DFT results

1. BaLa2Cr2O7 (space group I4/mmm, tetragonal): r2SCAN+U pressure coefficient of the band gap dE_g/dP -28.3 meV/GPa, theoretical V(dE_g/dV) 4.68 eV, theoretical dE_g^dir/d ln V 4.58 eV, relative change in magnetic moment per unit volumetric strain, (dM/M)/(dV/V) 0.26, bulk modulus −V(∂P/∂V) 165 GPa